Task: estimate the HSE06@PBE result for MgZnS2 in R3m.
Answer: calculated min. direct gap 3.611 eV

Task: estimate the DFT (PBEsol) result for a Hg_In center (site 2 of 3) in ordered In0.6Al0.4As in R3m (1 in 12) (remark: doubtful: the moment doesn't fit the electron count, so bands are partly filled on this k-mesh).
Answer: total magnetic moment per cell 0.553 μ_B and maximum site-projected spin moment 0.059 μ_B

Experimentally, HgSe (F-43m) has an ionisation energy of 5.8 eV (photoelectric threshold).
Task: estimate the DFT (r2SCAN) result for a (110) slab of tiemannite (mercury(II) selenide) (4.3 Å film).
Answer: VBM depth below vacuum 5.55 eV

Measurements on Mo5Ge3 (I4/mcm) find a = 9.837, c = 4.973 Å (W5Si3 type).
Q: What does DFT (PBE) give for Mo5Ge3 in I4/mcm?
A: The a-axis lattice constant is 9.887 Å and the unit-cell edge length c is 4.991 Å.